We ran GGA-PBEsol on TiO2 (rutile phase, 8-f.u. supercell, 2 Ti replaced with Hf) (stress-free P1 structure, single quasirandom configuration, undistorted rutile axes chosen so that a ≤ b) (remark: not checked against measurements; undoped rutile TiO2 comes out much too soft; includes local shifts around the defects) and found that its average polar displacement of Ti along a is 0.030 Å, its mean Ti polar displacement ⟨ub⟩ is 0.085 Å and its average polar displacement of Ti along c is 0.010 Å. We ran r2SCAN+rVV10 on wurtzite-type ZnO containing 4.17 at.% substitutional sulfur on an anion basis (fully relaxed Zn48O46S2 supercell, single-domain) (remark: not checked against measurements) and found that its stiffness coefficient C11 is 205 GPa, its stiffness coefficient C12 is 128 GPa, its stiffness coefficient C13 is 114 GPa, its stiffness coefficient C33 is 220 GPa and its stiffness coefficient C44 is 36 GPa.